crystal, space group, method, remark, "ΔH_f(298 K) from Pd(s) and Br2(g, 1 bar), harmonic approximation [eV/atom]"
Br2 Pd1, #15, optB88-vdW//rev-vdW-DF2, not checked against measurements; counts from a falsely ferromagnetic state of an element; has imaginary modes, -0.543